First-principles data

According to r²SCAN, a fluorine atom occupying an oxygen lattice site (F(O)) in wurtzite beryllium oxide (in the q = -1 charge state) (remark: such values missed their lab check, which had only other elements; functionals differ on Be's initial-state shifts) has an initial-state Be 1s core-level shift ΔE_B with respect to the perfect crystal for the atom at 1.5 Å from the defect centre of -0.39 eV, an initial-state Be 1s core-level shift (CLS) in binding energy vs. pristine bulk, mean over 2 atoms 1.8 Å from the defect centre of -0.20 eV, a Be 1s binding energy shift from the defect-free crystal in the initial-state approximation, for one atom 2.5 Å from the defect centre (lower value of 2 site types at this distance) of -1.24 eV, a Be 1s BE(defective) − BE(pristine), initial state only, 2-atom mean for the higher-valued of 2 kinds of site at 2.5 Å from the defect centre of -0.33 eV, a Be 1s binding energy shift from the defect-free crystal in the initial-state approximation, for one atom 2.8 Å from the defect centre (lower value of 2 site types at this distance) of -1.42 eV and an initial-state Be 1s core-level binding energy shift relative to the pristine crystal for an atom 2.8 Å from the defect center (higher value of 2 inequivalent site types at that distance) of -0.52 eV.